Crystal & Symmetry & Case & Theory & Energy difference ΔE with respect to the unstrained lattice [meV per atom] & Mean in-plane stress σ$_{∥}$ (positive = tensile) [GPa] \\
\hline
Ir$_{4}$Cd & R$\bar{3}$m & (0001) plane strained biaxially by +1.5% & PET-OMat-S (machine-learned potential) & 10.84 & 7.192 \\